Simulation summary

When an In atom (neighbours O at 2.14, 2.14, 2.16, 2.18 and 2.24 Å; nearest metal Zn at 3.08 Å; 2.29 Å from the defect) at an O vacancy (charge +1; the missing O was bonded to 2 In, 1 Ga and 1 Zn; nearest metals Ga at 1.9 Å, Zn at 2.0 Å, In at 2.2 Å, In at 2.3 Å and Ga at 3.7 Å) in amorphous phase of InGaZnO4 (270 K/ps quench) is calculated with HSE06 on r2SCAN geometries (remark: not checked against measurements; a learned potential made the glass; it may ionize in a larger cell; this method's Ga and In couplings were 30 to 70% too small in two measured radicals; the isotropic part lacks core polarization; this form is never the stable one in HSE06), the ¹¹⁵In Fermi contact hyperfine coupling is 973 MHz, the ¹¹⁵In HFCC (smallest-magnitude principal component) is 960 MHz, the second-strongest principal hyperfine coupling to the indium-115 nucleus is 961 MHz and the principal hyperfine parameter Aii of ¹¹⁵In (largest in magnitude) is 1000 MHz.